Simulation summary

[B2GP-PLYP-D3(BJ)//ωB97X-D3(BJ)] gaseous NbFCl⁻, triplet, anion of: chlorofluoroniobium (remark: the singlet is spin-contaminated, so the true gap is probably about twice this; a ground state's spin is unsure): singlet energy relative to the triplet (without ZPE) = 0.23 eV
[B2GP-PLYP-D3(BJ)//ωB97X-D3(BJ)] gaseous HfCp2, name: bis(cyclopentadienyl)hafnium (remark: the singlet is spin-contaminated, so the true gap is probably about twice this; a ground state's spin is unsure): singlet energy relative to the triplet (without ZPE) = 0.07 eV